First-principles data

La4Zn4Si3Ge in Imm2, no. 44
functional: LDA
density of states within about 0.4 eV of the Fermi level: 0.585 states/eV per atom

HfTiAuN in Cmcm, (001) surface, 8.6 Å film
functional: PBEsol
work function: 3.98 eV

Fe-Ga compound FeGa3 in P42/mnm, no. 136, Ga-site Au (Au_{Ga}) (2-fold site), Au doping level: 4.17%
functional: r2SCAN+rVV10
remark: doubtful
net spin moment of the cell: 1.999 μB
largest spin moment on one atom: 1.395 μB

alpha-V2O5, vanadium-site Au (Au_{V}), substitution level 1/8
functional: MGGAC
net spin moment of the cell: 2.003 μB
largest spin moment on one atom: 0.984 μB

Al2Si2O7 in P21/c
functional: N12-SX
mean electron effective mass: 0.47 m_e

BaPbSn2O6 in Pmm2, neutral Ba interstitial, 40-atom cell
functional: HSE06
theoretical widest gap near the Fermi level: 1.575 eV
theoretical gap between filled and empty levels: 0.000 eV

francium selenide (Fr2Se) in Fm-3m, no. 225, (110)-oriented surface, 8.9 Å thick film
functional: HSEsol
theoretical smallest direct gap: 1.846 eV

magnesium cadmium mercury telluride (Mg2CdHgTe4) in P3m1, no. 156, (11-20)-oriented surface, 11.4 Å thick film
functional: vdW-DF2
ionization energy: 5.38 eV

HfSn3S6Se2 in P3m1, no. 156, neutral Se on the S site (Se_{S}) (site 5 of 6), 36-atom supercell
functional: HSE06+D3(BJ)
theoretical widest gap near the Fermi level: 1.176 eV
theoretical gap between filled and empty levels: 1.176 eV

rubidium cadmium zinc sulfide (Rb2CdZn2S4) in C2/m, no. 12
functional: PET-OMat-S+D3(BJ) (machine-learned potential)
remark: without LO-TO splitting
highest zone-center phonon frequency: 309 cm-1

copper bismuth oxide (CuBi3O6) in P2/m, no. 10, (110)-oriented surface, 6.3 Å thick film
functional: r²SCAN
surface energy: 0.34 J/m2

Cu4Sn3Pb5 in P-43m
functional: r2SCAN+SOC
volume: 24.0 Å³/atom

gallium aluminum antimonide (Ga4AlSb5) in I-4, no. 82, neutral Al on the Sb site (Al_{Sb}) (next to 4 Ga), 30-atom host supercell, chemical potentials taken from the elemental phases
functional: MACE-MPA-0 (machine-learned potential)
formation energy: 1.07 eV

magnesium cadmium zinc selenide (Mg2CdZnSe4) in Cm, no. 8
functional: r2SCAN+D3(BJ)
mean electron effective mass: 0.17 m_e

Ti-In compound Ti3In in Pm-3n, no. 223
functional: HISS
density of states within about 0.4 eV of the Fermi level: 0.930 states/eV per atom

Cd2SiGeO6 in R3, no. 146
functional: SCAN
mean electron effective mass: 0.26 m_e

vanadium hafnium tantalum carbide (VHf4TaC6) in P1, no. 1, neutral Hf vacancy (Vac_{Hf}) (site 4 of 4), 36-atom supercell
functional: r²SCAN
density of states within about 0.4 eV of the Fermi level: 0.244 states/eV per atom

BaLaNO in Pca21, no. 29, (100)-oriented surface, 11.1 Å thick film
functional: PBEsol
electron affinity: 1.27 eV

CsK2AsO4 in I-42m, (100) surface, 15.9 Å film
functional: HSE03
ionization energy: 5.94 eV

Pd-Au-Sn compound Pd4AuSn in C2/m, no. 12, (110)-oriented surface, 14.2 Å thick film
functional: r2SCAN+D3(BJ)-ATM
density of states within about 0.2 eV of the Fermi level: 0.417 states/eV per atom

copper tin sulfide (Cu2SnS3) in Cmc21, no. 36, (100)-oriented surface, 11.4 Å thick film
functional: PBEsol+U
remark: doubtful: it includes the strain energy of another functional's geometry
surface energy: 0.29 J/m2

Pd-Au-In-Sn compound Pd3Au2In2Sn in R3m, no. 160
functional: r²SCAN
theoretical band gap: 0.00 eV

Mo-Ru-Ir-Al compound Mo5RuIrAl in Pmm2, no. 25, neutral Mo on the Ru site (Mo_{Ru}), 32-atom supercell
functional: r2SCAN+SOC
density of states within about 0.4 eV of the Fermi level: 0.634 states/eV per atom

lead cadmium selenide (PbCdSe2) in C2/m, no. 12, Pb-site Li (Li_{Pb}) (site 1 of 2), substitution level 1/12
functional: rev-vdW-DF2
remark: doubtful: it includes the strain energy of another functional's geometry
substitution energy: -0.54 eV

lithium nitride (LiN3) in R-3m, no. 166, (11-20)-oriented surface, 9.7 Å thick film
functional: LAK
ionization energy: 6.18 eV

Ba-La-Au compound Ba2LaAu in P4mm, no. 99
functional: WC
density of states within about 0.2 eV of the Fermi level: 1.250 states/eV per atom
mean Fermi velocity: 2.587 10⁵ m/s

β-Y2Si2O7 in C2/m, no. 12, O-site Br (Br_{O}) (site 1 of 3), substitution level 1/21
functional: SCAN
net spin moment of the cell: 1 μB
largest spin moment on one atom: 0.143 μB

calcium silver germanide (Ca3Ag2Ge4) in C2/m, no. 12
functional: optB88-vdW
remark: doubtful: the result may owe much to the strain of another method's geometry
density of states within about 0.4 eV of the Fermi level: 0.372 states/eV per atom

Pt5S4Se3Te3 in P3m1, neutral Te interstitial, 45-atom cell
functional: rVV10
density of states within about 0.4 eV of the Fermi level: 0.326 states/eV per atom

Ca-Ir-Sn compound Ca3IrSn3 in P-1, no. 2
functional: r²SCAN
lattice constant a: 4.603 Å
lattice constant b: 6.085 Å
lattice constant c: 14.61 Å

CsCaBr3 in Cmcm, (100) surface, 8.6 Å film
functional: PBEsol
surface energy: 0.30 J/m2

Ag-Cu-Al compound Ag6Cu5Al in Amm2, no. 38, neutral B interstitial (B_{i}), 36-atom supercell
functional: BLYP
density of states within about 0.4 eV of the Fermi level: 0.296 states/eV per atom